DFT results

HISS gives a Si vacancy with added 2 H near the interface of SiO2 on the polar faces of 4H-SiC (0.7 Å into the 4H-SiC from interface 1, the Si face, (0001), of 4H-SiC against SiO2) (remark: one site in one model; one charge is only metastable; the passivant doesn't stay bonded at the defect; the defect moves or rebonds away from this site; includes a wider rearrangement of the stack; its depth differs with its charge; a broken-symmetry spin state; the same calculation in HSE06 missed its lab check) a transition level above valence band of 4H-SiC (+2/0) of -0.41 eV.